DFT results

1. aluminum in Fm-3m, complex of substitutional Cu_Al with off-centre S_Al, 108-site cell, d_pair = 4.10 Å, site-to-site distance 4.88 Å, 2 host neighbors in common, CN(S–Al) = 3: r²SCAN shortest sulfur-aluminum distance 2.38 Å, off-center displacement of S 0.70 Å